monoclinic ZrO2 (P21/c), Al on Zr's site next to Y on Zr's site, charge -1, spin 1/2, about C1 symmetry, nucleus: O with 1 Al at 1.89 Å, 1 Zr at 2.17 Å and 1 Y at 2.57 Å, with the most spin by PBEsol on HSE06 geometries (remark: this charge is never the stable one) → ¹⁷O A_iso -37.1 MHz, axial component of the ¹⁷O hyperfine tensor, (A∥ − A_iso)/2 -74.0 MHz, e²qQ/h for ¹⁷O -7.65 MHz, N↑ − N↓ in the atom's Voronoi cell 0.489 electrons